Computed values

PBEsol gives Al5P4As (Imm2) (at 2 GPa) a minimum optical phonon frequency ω_min at the Γ point (imaginary modes negative) of 84.54 cm⁻¹, an isotropic average of the lattice thermal conductivity tensor at 300 K of 37.32 W/(m·K) and a directionally averaged lattice thermal conductivity at 300 K without isotope scattering of 37.32 W/(m·K).
MACE-MPA-0 (machine-learned potential) predicts that Sc2CuAl3 (P-6m2) has a minimum optical phonon frequency ω_min at the Γ point (imaginary modes negative) of -51.67 cm⁻¹.
HSE06 predicts that Mg3Zn4S7 (magnesium zinc sulfide) (R3m, #160) has an average volume per atom of 21.1 Å3/atom.
HSE06 predicts that intermetallic Sc9Hf2Zr (Immm, #71) (uniaxially strained by -2.25% along [010]) has an average volume per atom of 24.2 Å3/atom.
HSE06 predicts that RbLi5Bi2 (P3m1) has a theoretical smallest valence-to-conduction band gap at the same k-point of 0.271 eV.
revTPSS predicts that ScIn2AlO6 (C2/m) (remark: doubtful: it includes the strain energy of another functional's geometry) has a heat of formation of -2.37 eV/atom.
HSE06 predicts that LuFeNO (P4/mmm, #123) has an average volume per atom of 12.1 Å3/atom.
LDA predicts that Rb2SF4Br2 (I4/mmm, #139) (remark: doubtful) has an electron effective mass m* of 0.25 m_e.
B3PW91 predicts that CaMg2Al2Se6 (calcium magnesium aluminum selenide) (P1, #1) (remark: doubtful: the cell and its end members may not have kept one structure) has an E_mix (ref. Mg3Al2Se6 and Ca3Al2Se6, both R3) of 14.05 meV/atom.
SevenNet-0 (machine-learned potential) gives lithium gallium selenide (I-42d, #122) an elastic modulus C44 of 21.53 GPa, a Γ-point frequency of the computational cell's topmost phonon branch of 280.4 cm⁻¹, a ν_H of 0.300, a longitudinal sound velocity v_l (polycrystalline) of 3.579 km s⁻¹, a transverse sound velocity v_t of the polycrystalline aggregate of 1.914 km s⁻¹ and an elastic Debye temperature θ_D of 219.9 K.
MS0 gives CaLa2O4 (calcium lanthanum oxide) (Fd-3m, #227) a hole eff. mass (directional harmonic avg.) of 2.498 m_e.
LDA gives MgCd3SeTe3 (R3m, #160) (remark: doubtful: it includes the strain energy of another functional's geometry) a heat of formation of -0.52 eV/atom.